First-principles data

With HISS, we obtain for TlGa3Al2Sb6 [P3m1, no. 156] a calculated band gap of 0.48 eV.